First-principles data

PBE run on cubic SbK3 in Fm-3m (remark: doubtful) finished: static dielectric constant ε0 = 21
PBE run on YbSi in Cmcm, +2% biaxial strain in the (100) plane finished: lattice parameter a = 4.447 Å, b lattice parameter = 10.88 Å, lattice constant c = 3.954 Å, ρ = 6.985 g cm⁻³, average nearest-neighbor distance ⟨dNN⟩ = 2.772 Å, shortest Yb–X distance (X in the first shell) = 3.074 Å; vs experiment: YbSi (Cmcm): a = 4.19, c = 3.77 Å (on the paper's own axes); unstrained YbSi (Cmcm): density = 8.169 g/cm³ (X-ray)
r²SCAN run on MgZnO2 in Cm finished: harmonic average of the effective mass of holes over crystal directions = 0.971 m₀
LDA run on BiSbS2I2 in Pmn21, +1.5% strain applied along the [100] axis finished: volume = 28 Å³ per atom